DFT results

BiOY in I4/mmm was studied in r2SCAN+rVV10, where its cell volume per atom equals 21.6 Å³/atom.